Compound, Symmetry, Method, Result
Sc13Mg3, Amm2, r²SCAN, states at the Fermi level per eV per atom of its element (Sc 3d) 1.01
Ta4GeC2, Cmcm, r²SCAN, states at the Fermi level per eV per atom of its element (Ta 5d) 0.50; states at the Fermi level per eV per atom of its element (Ge 4s) 0.011; states at the Fermi level per eV per atom of its element (Ge 4p) 0.11; states at the Fermi level per eV per atom of its element (C 2p) 0.085
SrInSn, P-6m2, r²SCAN, states at the Fermi level per eV per atom of its element (Sr 4d) 0.46; states at the Fermi level per eV per atom of its element (In 5s) 0.086; states at the Fermi level per eV per atom of its element (In 5p) 0.28; states at the Fermi level per eV per atom of its element (Sn 5s) 0.070; states at the Fermi level per eV per atom of its element (Sn 5p) 0.22
Tb3Ni7B2, P63/mmc, r²SCAN, states at the Fermi level per eV per atom of its element (Tb 5d) 0.43; states at the Fermi level per eV per atom of its element (Ni 3d) 0.41; states at the Fermi level per eV per atom of its element (B 2p) 0.28
Ba2NiAu6Ge, R-3m, r²SCAN, states at the Fermi level per eV per atom of its element (Ba 5d) 0.42; states at the Fermi level per eV per atom of its element (Ni 3d) 0.70; states at the Fermi level per eV per atom of its element (Au 5d) 0.077; states at the Fermi level per eV per atom of its element (Ge 4s) 0.072; states at the Fermi level per eV per atom of its element (Ge 4p) 0.40
SrRhGeN, P4/nmm, r²SCAN, states at the Fermi level per eV per atom of its element (Sr 4d) 0.064; states at the Fermi level per eV per atom of its element (Rh 4d) 0.20; states at the Fermi level per eV per atom of its element (Ge 4s) 0.035; states at the Fermi level per eV per atom of its element (Ge 4p) 0.065; states at the Fermi level per eV per atom of its element (N 2p) 0.070
Zr3AgC, Cmcm, r²SCAN, states at the Fermi level per eV per atom of its element (Zr 4d) 0.81; states at the Fermi level per eV per atom of its element (Ag 4d) 0.082; states at the Fermi level per eV per atom of its element (C 2p) 0.082
Ti2Zn5Ge, Pbam, r²SCAN, states at the Fermi level per eV per atom of its element (Ti 3d) 1.15; states at the Fermi level per eV per atom of its element (Zn 3d) 0.010; states at the Fermi level per eV per atom of its element (Ge 4s) 0.004; states at the Fermi level per eV per atom of its element (Ge 4p) 0.078
ordered YbIn1.5Ga0.5, P3m1, r²SCAN, states at the Fermi level per eV per atom of its element (Yb 5d) 0.20; states at the Fermi level per eV per atom of its element (Yb 4f) 0.44; states at the Fermi level per eV per atom of its element (In 5s) 0.011; states at the Fermi level per eV per atom of its element (In 5p) 0.091; states at the Fermi level per eV per atom of its element (Ga 4s) 0.022; states at the Fermi level per eV per atom of its element (Ga 4p) 0.096
Pt4Cu3Al2, P-3m1, r²SCAN, states at the Fermi level per eV per atom of its element (Pt 5d) 0.17; states at the Fermi level per eV per atom of its element (Cu 3d) 0.088; states at the Fermi level per eV per atom of its element (Al 3p) 0.22
Ca4Pd2AgAu, R-3m, r²SCAN, states at the Fermi level per eV per atom of its element (Ca 3d) 0.49; states at the Fermi level per eV per atom of its element (Pd 4d) 0.082; states at the Fermi level per eV per atom of its element (Ag 4d) 0.021; states at the Fermi level per eV per atom of its element (Au 5d) 0.029
CuFeCrS4, P4_122, r²SCAN, states at the Fermi level per eV per atom of its element (Cu 3d) 0.064; states at the Fermi level per eV per atom of its element (Fe 3d) 0.37; states at the Fermi level per eV per atom of its element (Cr 3d) 0.053; states at the Fermi level per eV per atom of its element (S 3p) 0.062
Ti7S12, P-1, r²SCAN, states at the Fermi level per eV per atom of its element (Ti 3d) 0.96; states at the Fermi level per eV per atom of its element (S 3p) 0.10
Ga4Bi3As, P-43m, r2SCAN+rVV10, states at the Fermi level per eV per atom of its element (Ga 4s) 0.004; states at the Fermi level per eV per atom of its element (Ga 4p) 0.014; states at the Fermi level per eV per atom of its element (Bi 6s) 0.00; states at the Fermi level per eV per atom of its element (Bi 6p) 0.048; states at the Fermi level per eV per atom of its element (As 4s) 0.008; states at the Fermi level per eV per atom of its element (As 4p) 0.030
Ti2TaRh, P4/mmm, r²SCAN, states at the Fermi level per eV per atom of its element (Ti 3d) 0.91; states at the Fermi level per eV per atom of its element (Ta 5d) 0.68; states at the Fermi level per eV per atom of its element (Rh 4d) 0.41
Ta6Mo5Co, Immm, r²SCAN, states at the Fermi level per eV per atom of its element (Ta 5d) 0.33; states at the Fermi level per eV per atom of its element (Mo 4d) 0.60; states at the Fermi level per eV per atom of its element (Co 3d) 0.52
Ta2RhSe6, C2/m, r2SCAN+rVV10, states at the Fermi level per eV per atom of its element (Rh 4d) 0.63; states at the Fermi level per eV per atom of its element (Ta 5d) 0.30; states at the Fermi level per eV per atom of its element (Se 4p) 0.17
TaCoNiZn, F-43m, r²SCAN, states at the Fermi level per eV per atom of its element (Ta 5d) 0.38; states at the Fermi level per eV per atom of its element (Co 3d) 0.10; states at the Fermi level per eV per atom of its element (Ni 3d) 0.19; states at the Fermi level per eV per atom of its element (Zn 3d) 0.007
ScZnGa, P63mc, r²SCAN, states at the Fermi level per eV per atom of its element (Sc 3d) 0.31; states at the Fermi level per eV per atom of its element (Zn 3d) 0.007; states at the Fermi level per eV per atom of its element (Ga 4s) 0.003; states at the Fermi level per eV per atom of its element (Ga 4p) 0.085
BiIn2TeO8, Cmmm, r²SCAN, states at the Fermi level per eV per atom of its element (O 2p) 0.11
Y4CuTe3, Cmmm, r2SCAN+rVV10, states at the Fermi level per eV per atom of its element (Y 4d) 1.09; states at the Fermi level per eV per atom of its element (Cu 3d) 0.090; states at the Fermi level per eV per atom of its element (Te 5s) 0.005; states at the Fermi level per eV per atom of its element (Te 5p) 0.11
ZrRh4Si2, Pnma, r²SCAN, states at the Fermi level per eV per atom of its element (Zr 4d) 0.67; states at the Fermi level per eV per atom of its element (Rh 4d) 0.43; states at the Fermi level per eV per atom of its element (Si 3p) 0.20
Y2Cu3Ga, Fmmm, r²SCAN, states at the Fermi level per eV per atom of its element (Y 4d) 0.88; states at the Fermi level per eV per atom of its element (Cu 3d) 0.12; states at the Fermi level per eV per atom of its element (Ga 4s) 0.027; states at the Fermi level per eV per atom of its element (Ga 4p) 0.86
Nb3Pt4Ga2, C2/m, r²SCAN, states at the Fermi level per eV per atom of its element (Nb 4d) 0.57; states at the Fermi level per eV per atom of its element (Pt 5d) 0.16; states at the Fermi level per eV per atom of its element (Ga 4s) 0.013; states at the Fermi level per eV per atom of its element (Ga 4p) 0.12